crystal  symmetry  system  theory  remark  result
Be3SSe3Te2Zn3  P31m  -  DFT-PBE  -  directionally averaged hole effective mass (harmonic mean) 0.389 m0
ordered BeZn0.5Cd0.5Se1.5Te0.5  Pmm2  -  r²SCAN+D3(BJ)  doubtful  directionally averaged hole effective mass (harmonic mean) 0.520 m0
ordered W0.5Mo0.5SeTe  Cm  -  GLLB-SC  doubtful  directionally averaged hole effective mass (harmonic mean) 1.576 m0
Hf2SnSiO8  I-4m2  -  DFT-PBE  -  directionally averaged hole effective mass (harmonic mean) 3.195 m0
AlBGaInP4  Pm  -  PW91  -  directionally averaged hole effective mass (harmonic mean) 0.259 m0
Ga3Li2NaS3Se3  P31m  -  DFT-PBE  doubtful  directionally averaged hole effective mass (harmonic mean) 0.504 m0
germanium phosphide (GeP)  C2/m  nanosheet, 3L  PBE+D3(BJ)  -  directionally averaged hole effective mass (harmonic mean) 0.289 m0
AlLa2O6Sc  Cm  -  MS2  -  directionally averaged hole effective mass (harmonic mean) 2.454 m0
titanium orthosilicate (TiSiO4)  Pmn2_1  -  DFT-PBE  -  directionally averaged hole effective mass (harmonic mean) 1.782 m0
KBi4O6I  P6/mmm  -  DFT-PBE  doubtful  directionally averaged hole effective mass (harmonic mean) 1.492 m0
sodium antimonite (NaSbO2)  C2/c  -  PBEsol+D3  -  directionally averaged hole effective mass (harmonic mean) 0.960 m0
Pb3GeSe4  -  sheet  DFT (r2SCAN)  -  directionally averaged hole effective mass (harmonic mean) 0.262 m0
YInAl2O6  R32  -  DFT-PBEsol  -  directionally averaged hole effective mass (harmonic mean) 0.726 m0
BaO6SnSrTi  F-43m  -  DFT-PBEsol  doubtful  directionally averaged hole effective mass (harmonic mean) 1.075 m0
SnSiGe4N8  C2/m  -  DFT (LDA)  -  directionally averaged hole effective mass (harmonic mean) 0.798 m0; excess enthalpy over a mechanical mixture of Imma SnGe2N4 and Imma SiGe2N4 30.60 meV/atom
P2Se3  C2/m  -  PBEsol+D3(BJ)  doubtful: the gap is so narrow that the bands may be inverted  directionally averaged hole effective mass (harmonic mean) 0.179 m0